Q: What does HSE06 give for Zr2SnO6 in P-31m?
A: The Δn at 193 nm (HSE06 bands) is 0.386 and the HSE06 refractive index at 193 nm is 2.65.

Task: estimate the HSE06 result for BaMnBiF in No. 129.
Answer: Δn at 193 nm (HSE06 bands) 0.051 and HSE06 refractive index at 193 nm 1.26

Q: What does HSE06 give for Cr2Ta2O11 in No. 166?
A: The Δn at 193 nm (HSE06 bands) is 0.265 and the HSE06 refractive index at 193 nm is 1.95.

Q: What does HSE06 give for Ba2HfTiO6 in No. 123?
A: The Δn at 193 nm (HSE06 bands) is 0.264 and the HSE06 refractive index at 193 nm is 2.03.